DFT results

DFT-LDA run on Al6P5As [P3m1, trigonal], +1% isotropic strain within the (0001) plane finished: volume = 20.7 Å³/atom
GGA-PBEsol run on ordered Hf0.25Zr0.75S2 [I-42m, tetragonal], at 0.5 GPa finished: volume = 20.0 Å³/atom